First-principles data

r2SCAN+rVV10 run on AlAuTe2 in #2 finished: average Bader charge of Au = -0.52 e, average Bader charge of Al = 2.02 e, average Bader charge of Te = -0.75 e
r2SCAN run on Sc4MnGa3 in R-3m finished: C_abs/V of a small sphere in water (400–700 nm) = 14 μm²/μm³, C_abs/V of a small sphere in water (700–1350 nm) = 6.6 μm²/μm³
r2SCAN+U run on Nb2NiSr3O9 in #164 finished: ratio of bulk modulus to shear modulus = 1.85, longitudinal acoustic velocity = 6.96 km/s, transverse wave speed c_T = 3.90 km/s, average sound velocity = 4.34 km/s, Debye temperature T_D = 553 K, theoretical minimum κ_L = 1.5 W/mK
r2SCAN run on SrIn3Al in I4mm finished: shortest In–Al distance = 2.66 angstrom, shortest Sr–In distance = 3.63 angstrom
r2SCAN+rVV10 run on NaAcSn2Br8 in P2/m finished: E_above_hull = 86 meV/atom, atomization energy per atom = 3.41 eV/atom, D_calc = 4.43 g cm⁻³, formation energy per atom including spin-orbit coupling = -1.420 eV/atom
r2SCAN run on TiAg3NaS4 in #215 finished: volume per atom = 24.3 Å³/atom
r2SCAN run on Y4SiAsSe2 in #10 finished: shortest Y–Si distance = 2.83 angstrom, shortest Y–As distance = 2.87 angstrom, shortest Y–Se distance = 2.95 angstrom
r2SCAN run on PtNi8Co2 in #12 finished: net magnetization = 0.90 μB/atom